Calculations on Ti$_{2}$HgI$_{2}$Br$_{2}$ in C2/m, no. 12 with revTPSS (remark: doubtful: it includes the strain energy of another functional's geometry) yield an energy of mixing from Ti2HgBr4 and Ti2HgI4 in the C2/m structure of 7.407 meV/atom.